Simulation summary

H loss from adsorbed CH3CH2I to give CH2CH2I* and H* on Mo(110) after preadsorption of 2.3 C5H5 per nm², supercell area of 1.75 nm² by harmonic transition-state theory on RPBE//rev-vdW-DF2 (remark: an adsorbed state may be short-lived; the saddle is mainly another motion than the bond's breaking; further bonds break past the saddle) -> log10(k_rev/s⁻¹) at 300 °C, per site at unit coverages 13.0
reaction Al(hfac)Cl2* → Al(hfac)Cl* + Cl* on Al/Cu-terminated θ-CuAl2(101), hfac: hexafluoroacetylacetonate by harmonic transition-state theory on rev-vdW-DF2 (remark: this method missed its lab check on barriers; an earlier saddle may be higher) -> log10(k_rev/s⁻¹) at 300 °C, per site at unit coverages 5.9, log10 of the fraction of gas-phase collisions with the surface that lead to reaction at 300 °C 0.0